1. triclinic Se5S [No. 1], (1-11) surface plane: r²SCAN+rVV10 surface formation energy 0.2 J/m2
2. orthorhombic Hf2Nb3Al2Si2 [No. 62], (101) surface plane: r²SCAN ΔE_ads of undissociated CH4 at the r²SCAN level -0.33 eV
3. hexagonal BaLaMg4Cu18 [No. 187], compare: mixture: PBEsol against the same mixture relaxed again energy above the competing phase assemblage at the GGA-PBEsol level 12 meV per atom
4. rhombohedral Sm3YPt4O14 [No. 166]: r²SCAN+rVV10 E_f -2.2 eV/atom